First-principles data

HSE06 run on 5H-AlCaSi (space group P-6m2), Zr_Ca center (site 3 of 3), site fraction 1/15 finished: N(E) within ~0.4 eV of EF = 0.263 states/eV per atom